DFT results

formula; space group; method; remark; result
tetragonal platinous sulfide; -; DFT (r2SCAN); without LO-TO splitting; ω_max(Γ) 474 cm-1
GeSiO4; No. 4; DFT (r2SCAN); doubtful: it includes the strain energy of another functional's geometry; formation energy from the elements -2.38 eV atom⁻¹